{"formula": "interstitially C-doped (2 -3 5)/(-1 0 -1) asymmetric GB (104°) in the MnP-type phase of NiSi", "case": "site ranked 2 of 147 from the most stable by a learned potential, 0.79 solute atoms per nm²", "xc": "RPBE", "remark": "not checked against measurements; may depend on the cell's size", "segregation energy relative to the most stable site in bulk NiSi (negative if bound) [eV]": -1.48}
{"formula": "β-Si3N4(0001) with 6.0 NH2 and 6.0 NH per nm²", "case": "reaction N-H* + AlMe3 → N-AlMe2* + CH4 (first ligand exchange), 1.50 nm² cell", "xc": "rev-vdW-DF2//r2SCAN+rVV10", "remark": "r2SCAN+rVV10 missed its lab check on barriers", "activation energy from the adsorbed state [eV]": 1.10, "TS energy vs. separated reactants [eV]": -0.20, "Ea,rev (from adsorbed products) [eV]": 1.20}
{"formula": "bare Mo(110) slab", "case": "reaction MoCp2H2 → C10H11Mo* + H* (by C-H scission; MoCp2H2 = bis(cyclopentadienyl)dihydridomolybdenum) at a full inhibitor layer of acetylacetone (enol) (bound by Hacac → C5H7O2* + ½ H2; 3.3 per nm²), 1.54 nm² cell", "xc": "r2SCAN+rVV10", "QTAIM charge of the reacting C atom at the transition state [e]": -0.28, "QTAIM charge of the reacting H atom at the transition state [e]": -0.07}
{"formula": "polar orthorhombic (Pca21) HfO2 with Ce on 6.25% of the cation sites", "case": "(001) film at -3% biaxial strain, one quasi-random Hf30Ce2O64 cell, uniform polarization reversal with the polar and spacer layers swapping roles", "xc": "r2SCAN+rVV10", "remark": "this method missed its lab check; real films switch at far lower fields", "intrinsic coercive field from the maximum slope of the switching path, forward [MV/cm]": 18.5, "homogeneous-switching coercive field from the path's steepest slope, backward [MV/cm]": 18.5}